Task: estimate the PBE+U result for Eu2AlSi6 (C2/m, no. 12).
Answer: largest on-site spin moment 6.690 μ_B

Task: estimate the MACE-MPA-0 (machine-learned potential) result for ZrHf3Si4 (Cmc21) (Cmc21 order with 40% unlike pairs).
Answer: cell volume per atom 17 Å³ per atom

Task: estimate the PBE result for ScAlO3 (R3c, no. 161).
Answer: bulk modulus 178 GPa
Measurements on ScAlO3 (orthorhombic perovskite, Pnma) find a bulk modulus of 232 GPa (298 K).

Q: What does rev-vdW-DF2 give for MoVTe4 (P-6m2, no. 187) (biaxially strained by +1.5% in the (0001) plane)?
A: The DOS within ~0.2 eV of E_F is 0.302 states/eV per atom, the spin polarisation near the Fermi level is -40.72 %, the largest on-site spin moment is 0.855 μ_B, the strain-induced change in total energy is 4.411 meV atom⁻¹ and the half-trace of the in-plane stress tensor (compression negative) is 1.836 GPa.

Task: estimate the PET-MAD-S 1.6 (machine-learned potential) result for Sn4Se5S3 (Cm) (+1% biaxial strain in the (010) plane).
Answer: cell volume per atom 26 Å³ per atom

Task: estimate the rev-vdW-DF2 result for NbReS2Te2 (Pmn21) (+2.4% biaxial strain in the (001) plane).
Answer: DOS within ~0.4 eV of E_F 0.459 states/eV per atom, strain-induced change in total energy 13.02 meV atom⁻¹ and half-trace of the in-plane stress tensor (compression negative) 3.627 GPa

Q: What does revPBE give for RuAl2 (P4/mmm)?
A: The bulk modulus is 128 GPa.

Q: What does PBEsol give for ordered Sn0.1Si0.4Ge0.5 (I-4, no. 82) (remark: doubtful)?
A: The electron effective mass m* is 0.26 mₑ.

Q: What does PBE give for RuPdNi2Si4 (Pm, no. 6)?
A: The computed band gap is 0.0 eV.

Q: What does PW91 give for SiO2 (P6_222, no. 180) (remark: doubtful)?
A: The reciprocal of the direction-averaged inverse hole effective mass is 2.672 mₑ.

Q: What does PET-OMat-S (machine-learned potential) give for RuNiSi2 (P2_1, no. 4)?
A: The cell volume per atom is 12 Å³ per atom.

Task: estimate the PET-OMat-S (machine-learned potential) result for a freestanding sheet of ordered PtS0.5Te0.5 (+1% uniaxial strain along the shortest lattice vector).
Answer: strain-induced change in total energy 0.643 meV atom⁻¹ and uniaxial membrane stress (negative in compression) 0.623 N/m

Task: estimate the r2SCAN result for TlInS2 (R-3m, no. 166).
Answer: reciprocal of the direction-averaged inverse hole effective mass 0.317 mₑ and m.p. 1006 K

Task: estimate the MACE-MPA-0 (machine-learned potential) result for AlWMoNi (F-43m).
Answer: v_L (polycrystal) 4.837 km/s, shear sound speed (polycrystalline) 1.910 km/s and θ_D from the mean sound velocity 266.9 K

Task: estimate the PBEsol result for delta-AuSn (P63/mmc) (+4.5% shear strain between [0001] and [11-20]).
Answer: DOS within ~0.2 eV of E_F 0.329 states/eV per atom, average v_F 11.15 10⁵ m/s, strain-induced change in total energy 3.872 meV atom⁻¹ and σ_shear 1.280 GPa

Q: What does LDA give for CsCr2O6 (Fd-3m, no. 227) (remark: doubtful: it includes the strain energy of another functional's geometry)?
A: The E_form is -2.1 eV/atom.